Calculated properties

In4AlPAs4 [Imm2]; PET-OMAD-S (machine-learned potential); ΔE_f -0.24 eV atom⁻¹
GaAl4As3Sb2 [R3m]; optPBE-vdW (remark: doubtful: it includes the strain energy of another functional's geometry); ΔE_f -0.36 eV atom⁻¹
InAl3P2Sb2 [Cm]; PET-OMat-S (machine-learned potential); shear modulus (VRH average) 32.12 GPa; Hill Young's modulus E_H 81.31 GPa; Poisson's ratio (Voigt–Reuss–Hill average) 0.266; estimated Vickers hardness (empirical correlation) 4.850 GPa; polycrystalline longitudinal sound velocity 5.055 km/s; transverse sound velocity v_t of the polycrystalline aggregate 2.855 km/s
H2InI3Br2 [P1]; HSE06+D3(BJ); largest normal-mode wavenumber at the simulation cell's Brillouin-zone center 2125 1/cm; mixing enthalpy with respect to P1 H2InI5 and P1 H2InBr5 8.629 meV/atom